{"compound": "clean (0001) surface of ruthenium in comparison with amorphous SiO2 bearing 4.1 OH per square nanometer", "system": "initial uptake of tricarbonyl(trimethylenemethane)ruthenium after the inhibitor (dimethylamino)trimethylsilane (100 Pa; a layer with a one-molecule gap in each cell wherever it stays), P_prec = 10 Pa", "method": "transition-state theory on r2SCAN+rVV10 (no better than guessing on published processes)", "remark": "this method missed its lab check on sticking probabilities; first steps on ideal surfaces, not a film's selectivity; one patch of a glass that a learned potential made; the reference surface relaxed to a lower form; the slab has a lower form; this approach missed its lab check on selectivity; uptake on Ru(0001) may be too high; uptake on SiO2 is rough", "log10 of the uptake rate on Ru(0001) over that on SiO2 (150 °C)": 18.1}